Computed values

diamond cubic Si [Fd-3m], Au on Si's site next to B on Si's site, charge 0, spin 1, about C1 symmetry, nucleus: Si with 3 Si at 2.34 to 2.38 Å and 1 Au at 2.48 Å, 4.06 Å from the atom with the most spin | HSE06 (remark: the ground state is unsure; the isotropic part lacks core polarization) | ²⁹Si isotropic hyperfine coupling constant: -51.6 MHz | anisotropic part b of the silicon-29 hyperfine interaction (where A∥ = a + 2b): -12.0 MHz